Q: What does B3LYP-D4/C-PCM give for the first intermediate in the aqueous cleavage of the Si-Ge bond of SiH(OH)2-GeH3 (a cluster model of SiGe) by F⁻ with NH4⁺ (3 further explicit waters, etchant at 1 mol/L, its parts already together, associative path; at this point: adduct)?
A: The Si–Ge distance to the leaving group is 2.408 angstrom, the new Si–F bond length is 1.832 angstrom and the angle subtended at the central atom by the added group and the leaving group is 89 deg.

Q: What does rev-vdW-DF2 give for an ordered monolayer of the alkyne C6H10 (Ge-H* + R-C≡CH → Ge-CH=CHR*, R = butyl) on Ge(111), with one H on each top Ge atom (4.81 molecules per nm², 2 per cell) (remark: not checked against measurements)?
A: The energy change per molecule on reaction of the gas with the uncoated surface (negative if energy is released) is -2.21 eV and the reaction energy per unit area relative to the uncoated surface and gas-phase molecules (negative = favorable) is -10.6 eV/nm².